RPBE run on Mg at the [001] Σ13 (320) symmetric tilt grain boundary in fcc Cu, one impurity atom per 0.69 nm² (remark: the same calculation in r2SCAN missed its lab check) finished: energy change on moving the solute from a substitutional site in bulk Cu to the most stable segregation site = -0.62 eV
binary-encounter-Bethe (BEB) theory on Hartree-Fock orbitals with an ωB97M-V threshold run on gaseous W(CO)5(PH3), name: pentacarbonyl(phosphine)tungsten (remark: not checked against measurements; its ionization threshold is unsure; Hartree-Fock's electronic state may differ from DFT's) finished: maximum total EI cross section = 22.6 Å², electron kinetic energy at the ionisation cross-section peak (E_peak) = 82 eV
r2SCAN + SOC + Boltzmann transport with a constant mean free path run on ZrPtAl in P6̄2c, No. 190, geometry optimized at the r²SCAN level (remark: not checked against measurements) finished: transverse ordinary magnetoresistance Δρ/ρ_0 (three-axis mean, B × mean free path = 100 T·nm) = 2.6 %, transverse ordinary magnetoresistance Δρ/ρ_0 (three-axis mean, B × mean free path = 1000 T·nm) = 75 %, orbital contribution to the longitudinal magnetoresistance at Bλ = 100 T nm, averaged over x, y and z = 0.91 %, orbital contribution to the longitudinal magnetoresistance at Bλ = 1000 T nm, averaged over x, y and z = 16 %
ωB97X-D3(BJ) run on gaseous NbCl, name: niobium monochloride finished: net Hirshfeld charge on the Nb atom = 0.28 e, net Hirshfeld charge on the Cl atom = -0.28 e, Hirshfeld spin population on the Nb atom = 3.91, Hirshfeld spin population on the Cl atom = 0.09
HSE06 (relaxed in HSE06) run on oxygen vacancy (V_O) in low-density amorphous InGaZnO₄ (ρ = 5.24 g/cm³), mean over samples, Fermi level at the conduction band minimum, against ½O₂ (remark: a learned potential made the glass; not checked against measurements) finished: formation energy of the energetically most favourable site, charge +2 = 2.45 eV, formation energy of the energetically most favourable site, charge 0 = 2.36 eV
r²SCAN run on amorphous In-Ga-Zn-O (In:Ga:Zn = 5:1:6), Zn atom (bonded to 5 O; 3.40 Å from the defect) at interstitial H (charge +1; as a hydroxyl; nearest metals Zn at 2.6 Å, Ga at 2.7 Å, Zn at 2.8 Å, Zn at 2.8 Å and In at 2.9 Å) (remark: such values missed their lab check; a learned potential made the glass) finished: C_Q(⁶⁷Zn) = 9.1 MHz, quadrupolar asymmetry = 0.86
ωB97X-D3(BJ) run on gaseous WCl4(NH2)⁻, triplet, anion of: amidotetrachlorotungsten finished: net Hirshfeld charge on the W atom = 0.36 e, Hirshfeld q_min(Cl) = -0.36 e, most positive Hirshfeld charge on a single Cl atom = -0.26 e, amido ligand charge (Hirshfeld) = -0.11 e, Hirshfeld spin population on the W atom = 1.60, lowest Hirshfeld spin population on a single Cl atom = 0.07
ωB97M-V//ωB97X-D3(BJ) run on the gas-phase dissociation FeBr2(CO)4⁺ → FeBr2(CO)3 + CO⁺ (remark: not checked against measurements; a ground state's spin is unsure) finished: 0 K dissociation energy = 6.21 eV
GGA-PBEsol run on Ir/Ir(111), single adatom at a B-type step with alternating Ir and Ru edge atoms (remark: the added element's arrangement is assumed) finished: total-energy difference, adatom at the base of the step minus adatom on the terrace = -1.222 eV
rev-vdW-DF2 run on interstitial hydrogen impurity just beneath the (111) face of platinum, 7 H* per cell, areal density 14.8 nm⁻², weakest-binding one moved to its minimum-energy site 2.15–4.3 Å under the surface, other H* staying adsorbed (remark: this method missed its lab check on pure metals) finished: ΔE relative to on-surface H = 0.80 eV
PBE0-D3(BJ)/SMD//B3LYP-D4 run on the aqueous cleavage of the Si-Ge bond of SiF3-GeH3 (a cluster model of SiGe) by HF, 3 further explicit waters, etchant at 1 mol/L, associative path (remark: this method missed its lab check; the change with temperature is unreliable; a lower path may exist; ωB97M-V's barriers for Ge and SiGe are far above those from measured etch rates) finished: decadic logarithm of the Eyring–Polanyi rate per bond in s⁻¹ at 80 °C with etchant at 1 mol dm⁻³ = -2.1
GGA-PBEsol run on rock salt ZnO with Be on 8.33% of the cation sites, stress-free, one quasi-random Zn44Be4O48 cell (remark: the same calculation in HSE06 missed its lab check) finished: calculated E_g (counting any defect levels) = 1.05 eV